When antifluorite dimagnesium germanide (Fm-3m, cubic) is calculated with DFT-PBE, the bulk elastic modulus is 50 GPa. Experiment gives Mg2Ge (Fm-3m) a bulk modulus of 54.6 GPa (Voigt average from measured stiffnesses).

We ran SevenNet-l3i5 (machine-learned potential) on Au5InSn6 (C2/m, monoclinic) and found that its bulk elastic modulus is 60 GPa.

When Be3MgO4 (P3m1, trigonal) is calculated with DFT-PBE, the bulk elastic modulus is 170 GPa.

We ran MACE-MPA-0 (machine-learned potential) on Ge3O4Zn (Cmmm, orthorhombic) and found that its bulk elastic modulus is 159 GPa.

We ran PET-OMat-S+D3(BJ) (machine-learned potential) on Cd4HgSe2Te3 (Imm2, orthorhombic) and found that its bulk elastic modulus is 43 GPa.

When Hf3ZrO8 (P1) is calculated with MACE-MPA-0 (machine-learned potential), the bulk elastic modulus is 203 GPa.

We ran DFT (LDA) on Ti2CN (P4/mmm) and found that its bulk elastic modulus is 309 GPa.

We ran PET-MAD-S 1.6 (machine-learned potential) on Y2Sc3N5 (C2/m) and found that its bulk elastic modulus is 163 GPa.

When HgPd2Pt (C2/m, monoclinic) is calculated with MACE-MPA-0 (machine-learned potential), the bulk elastic modulus is 153 GPa.

We ran SevenNet-0 (machine-learned potential) on BiMg2SbYb (P3m1, trigonal) and found that its bulk elastic modulus is 32 GPa.

We ran PET-OMat-S (machine-learned potential) on AlIn7N8 (P-42m, tetragonal) and found that its bulk elastic modulus is 127 GPa.

When Hg4S3Te (P-43m, cubic) is calculated with DFT (LDA), the bulk elastic modulus is 60 GPa.

We ran DFT-PBE on Si2TiZr (Pmn21, orthorhombic) and found that its bulk elastic modulus is 143 GPa.

We ran DFT-r2SCAN on InGa3O6 (R3) and found that its bulk elastic modulus is 212 GPa.

We ran DFT-PBEsol on Al4P3N (P-43m) and found that its bulk elastic modulus is 104 GPa.

We ran MACE-MPA-0 (machine-learned potential) on Al2NbO8Ta (Cm, monoclinic) and found that its bulk elastic modulus is 167 GPa.

When CGe4Si (Cm, monoclinic) is calculated with PET-OMat-S (machine-learned potential), the bulk elastic modulus is 62 GPa.

When Al2AsGa3Sb4 (Cm, monoclinic) is calculated with SevenNet-0 (machine-learned potential), the bulk elastic modulus is 46 GPa.

When FeSTe (Pmn21, orthorhombic) is calculated with PET-OMat-S (machine-learned potential), the bulk elastic modulus is 109 GPa.

We ran Stillinger-Weber (force field) on Cd2HgSe3 (P3m1, trigonal) and found that its bulk elastic modulus is 53 GPa.

We ran PET-MAD-S 1.6+D3(BJ) (machine-learned potential) on Ga3InSSe3 (P3m1, trigonal) and found that its bulk elastic modulus is 33 GPa.

When Ge2N8SiSnZn4 (P1, triclinic) is calculated with PET-OMat-S (machine-learned potential), the bulk elastic modulus is 156 GPa.

We ran EAM (force field) on AgPt (P4/mmm, tetragonal) and found that its bulk elastic modulus is 192 GPa.

When K4BrCl3 (Im-3m) is calculated with DFT-PBE, the bulk elastic modulus is 19 GPa.